First-principles data

Compound & Space group & System & Method & Remark & Result \\
\hline
one Pt atom adsorbed on 2% biaxially tensile-strained free-standing pristine monolayer 1H-MoS2 & - & - & rev-vdW-DF2 on r²SCAN+rVV10 geometries & not checked against measurements & barrier to pass through the sheet from where it lands 3.25 eV \\
OH-covered SiO2 (0001) surface (α-quartz model) with 9.7 silanediol-type hydroxyls per nm², counted as OH & - & etch step (*O)2SiF(OH) + HF(g) → (*O)SiF2(OH) + *OH (HF breaking the Si-O back bond), surface area of 1.44 nm² per cell & r²SCAN+rVV10 & this method missed its lab check on barriers & activation barrier (from the adsorbed state) 1.63 eV; transition-state energy (relative to the separated reactants) 1.06 eV; reverse barrier 1.19 eV \\
solid Mo(C8H10)(CO)3 (C8H10 has SMILES Cc1cccc(C)c1) & - & molecular solid in P21/m, primitive cell of 2 formula units, assumed to pack like the corresponding chromium compound & PBE0-D4//rev-vdW-DF2 & the same calculation in rev-vdW-DF2 missed its lab check on differences between like compounds & static sublimation energy (no vibrations) 104.8 kJ/mol; sublimation enthalpy at 298 K 98.9 kJ/mol; D4 dispersion part of the static sublimation energy 88.5 kJ/mol \\
gas-phase dissociation InMe2Cl⁺ → InMeCl + CH3⁺ & - & - & ωB97M-V//ωB97X-D3(BJ) & not checked against measurements & dissociation energy at 0 K 3.48 eV \\
wurtzite indium nitride & P6_3mc & Ta interstitial defect & HSE06 + a hydrogenic model with r²SCAN's band mass & an unsure finite-size correction; a lower state may be missing; spin-orbit coupling matters here, and is left out; less sure for a partly filled d or f shell; this method missed its lab check & transition level above valence band (+1/0) 0.68 eV; transition level below conduction band (+1/0) 0.00 eV \\
In-Ga-Zn oxide (amorphous, 3:1:2 metal atomic ratio) & - & In atom (neighbours O at 2.10, 2.15, 2.17, 2.20, 2.21 and 2.21 Å; nearest metal Zn at 2.93 Å; 4.2 Å from the defect) at interstitial H (charge 0; as H on metal; nearest metals Zn at 1.7 Å, In at 2.6 Å, In at 2.7 Å, Zn at 3.0 Å and Ga at 3.0 Å) & DFT-r2SCAN & a learned potential made the glass; the structure isn't a minimum in HSE06; this method's Ga and In couplings were 30 to 70% too small in two measured radicals; the isotropic part lacks core polarization; this form is never the stable one in HSE06 & isotropic ¹¹⁵In hyperfine coupling 21.4 MHz; principal ¹¹⁵In hyperfine value (smallest in size) 18.1 MHz; principal ¹¹⁵In hyperfine value (middle in size) 18.7 MHz; principal ¹¹⁵In hyperfine value (largest in size) 27.3 MHz \\
(Ca, Mo)-codoped t-ZrO2 (P42/nmc) with dopants on 3.12% and 3.12% of cation sites, respectively & - & unstressed, disorder represented by a single Zr30CaMoO64 quasirandom cell & r²SCAN+rVV10 & not checked against measurements & theoretical band gap (counting any defect levels) 2.70 eV \\
BAs & F-43m & twin lamella three spacings thick on (111), both faces together, repeated every 50 Å & HSE06 on r²SCAN geometries & not checked against measurements & theoretical band gap without the fault 1.827 eV \\
Al(C2H5)Br2* fragmentation step giving AlBr2* + C2H5* on an Al3Sc(111) slab with an Al/Sc mixed termination & - & - & optB88-vdW//rev-vdW-DF2 & the same calculation in rev-vdW-DF2 missed its lab check & activation barrier from the adsorbed reactant 1.02 eV; energy of the transition state relative to the gas-phase reactant -1.07 eV \\
4H-SiC(0001), with one H on each top Si atom, after adsorbing 1.0 HCl per nm² & - & removal of one surface atom as SiCl(g), surface area of 0.98 nm² per cell & RPBE//r²SCAN+rVV10 & not checked against measurements; a rebuilt layer, which a real surface needn't reach; an upper bound; on the hexagonally stacked one of this polytype's two terraces & removal energy (at the easiest site found, with any ligands taken from the surface) 8.18 eV \\
amorphous In-Ga-Zn oxide (In:Ga:Zn = 1:2:1) & - & In atom (neighbours O at 2.09, 2.13, 2.14, 2.20 and 2.27 Å; nearest metal Zn at 3.22 Å; 3.78 Å from the defect) at an O vacancy (charge +1; the missing O was bonded to 3 In and 1 Ga; nearest metals In at 2.4 Å, In at 2.4 Å, In at 2.6 Å, Ga at 2.9 Å and Zn at 3.1 Å) & LAK on r²SCAN geometries & not checked against measurements; a learned potential made the glass; it may ionize in a larger cell; the isotropic part lacks core polarization; this form is never the stable one in HSE06 & isotropic ¹¹⁵In hyperfine coupling 94.0 MHz; principal ¹¹⁵In hyperfine value (smallest in size) 93.0 MHz; principal ¹¹⁵In hyperfine value (middle in size) 94.0 MHz; principal ¹¹⁵In hyperfine value (largest in size) 94.0 MHz \\
In-Ga-Zn oxide (amorphous, 2:1:2 metal atomic ratio) & - & Zn atom (bonded to 5 O; to 4 O without the defect; 3.77 Å from the defect) at interstitial H (charge -1; as a hydroxyl; nearest metals Zn at 2.3 Å, In at 2.5 Å, Zn at 2.5 Å, In at 2.6 Å and Ga at 2.7 Å) & LAK on r²SCAN geometries & such values missed their lab check; a learned potential made the glass; it may ionize in a larger cell; metals trap two of the electrons, and in HSE06 such forms are almost never as stable as charge +1; includes a lasting rearrangement of the glass & quadrupole coupling C_Q of ⁶⁷Zn -15.8 MHz \\
In-Ga-Zn oxide (amorphous, 5:1:3 metal atomic ratio) & - & In atom (bonded to 6 O; 2.59 Å from the defect) at interstitial H (charge +1; as a hydroxyl; nearest metals Zn at 2.3 Å, In at 2.6 Å, In at 2.7 Å, In at 2.7 Å and Zn at 3.0 Å) & DFT-r2SCAN & such values missed their lab check, which had only other elements; a learned potential made the glass & quadrupole coupling C_Q of ¹¹⁵In 71 MHz; field-gradient asymmetry η 0.41 \\
bare W(110) & - & reaction HfCl4 → HfCl3* + Cl* at a full inhibitor layer of butylphosphonic acid (bound by BuPO3H2 → PC4H10O3* + ½ H2; 5.4 per nm²), less one molecule per cell,, 1.48 nm² cell, gas at 10 Pa & transition-state theory on rev-vdW-DF2//r²SCAN+rVV10 & not checked against measurements; from a constrained structure, not a true saddle; the inhibitors move aside, over an unknown barrier; the reference layer relaxed to a lower form; the top may be a constrained point on the way into the layer; with estimated vibrations & Arrhenius activation energy of the reaction from the adsorbed state (250 °C) 1.08 eV; log10 of the rate constant of the reaction from the adsorbed state in s⁻¹ (250 °C) 1.6; log10 of the reverse rate constant in s⁻¹ (250 °C) 4.6; log10 of the forward rate per site in s⁻¹, ignoring the reverse reaction (250 °C) -7.7 \\
a-InGaZnO4 at a low density of 5.24 g/cm³ & - & Zn atom (bonded to 4 O; to 5 O without the defect; 2.55 Å from the defect) at an O vacancy holding one H (charge -1; as H on metal; the missing O was bonded to 2 In and 1 Zn; nearest metals In at 1.6 Å, In at 1.8 Å, Zn at 2.2 Å, Zn at 2.6 Å and In at 3.4 Å) & LAK on r²SCAN geometries & such values missed their lab check; a learned potential made the glass; metals trap two of the electrons, and in HSE06 such forms are almost never as stable as charge +1 & quadrupole coupling C_Q of ⁶⁷Zn -21.4 MHz \\
gas-phase reaction BiHCl2 → BiCl2 + H & - & - & PBE0-D3(BJ) & not checked against measurements & bond dissociation enthalpy at 298 K 215.4 kJ/mol; reaction entropy at 298 K and 1 bar 110 J/(mol K) \\